Computed values

## Mg6Pd10Ag (P-31m)
r2SCAN results
states at the Fermi level per eV per atom of its element (Pd 4d): 0.16
states at the Fermi level per eV per atom of its element (Ag 4d): 0.027

## In3Sb (Pmmm)
r2SCAN+rVV10 results
states at the Fermi level per eV per atom of its element (In 5s): 0.11
states at the Fermi level per eV per atom of its element (In 5p): 0.25
states at the Fermi level per eV per atom of its element (Sb 5s): 0.049
states at the Fermi level per eV per atom of its element (Sb 5p): 0.38

## Sc2Fe12P7 (Pm)
r2SCAN results
states at the Fermi level per eV per atom of its element (Sc 3d): 0.31
states at the Fermi level per eV per atom of its element (Fe 3d): 0.65
states at the Fermi level per eV per atom of its element (P 3p): 0.11

## La2Co3NiSi4 (P-4m2)
r2SCAN results
states at the Fermi level per eV per atom of its element (La 5d): 0.66
states at the Fermi level per eV per atom of its element (La 4f): 0.072
states at the Fermi level per eV per atom of its element (Co 3d): 0.68
states at the Fermi level per eV per atom of its element (Ni 3d): 0.52
states at the Fermi level per eV per atom of its element (Si 3p): 0.29

## Mg6AuIn (P4/mmm)
r2SCAN results
states at the Fermi level per eV per atom of its element (Au 5d): 0.054
states at the Fermi level per eV per atom of its element (In 5s): 0.054
states at the Fermi level per eV per atom of its element (In 5p): 0.53

## LaIrGeP (P4/nmm)
r2SCAN results
states at the Fermi level per eV per atom of its element (La 5d): 0.33
states at the Fermi level per eV per atom of its element (La 4f): 0.085
states at the Fermi level per eV per atom of its element (Ir 5d): 0.34
states at the Fermi level per eV per atom of its element (Ge 4s): 0.081
states at the Fermi level per eV per atom of its element (Ge 4p): 0.15
states at the Fermi level per eV per atom of its element (P 3p): 0.26

## Ca2YPd2 (P4/mbm)
r2SCAN results
states at the Fermi level per eV per atom of its element (Ca 3d): 0.38
states at the Fermi level per eV per atom of its element (Y 4d): 1.13
states at the Fermi level per eV per atom of its element (Pd 4d): 0.13

## SrLa4Te5 (I4/mmm)
r2SCAN+rVV10 results
states at the Fermi level per eV per atom of its element (Sr 4d): 0.28
states at the Fermi level per eV per atom of its element (La 5d): 1.02
states at the Fermi level per eV per atom of its element (La 4f): 0.24
states at the Fermi level per eV per atom of its element (Te 5s): 0.003
states at the Fermi level per eV per atom of its element (Te 5p): 0.069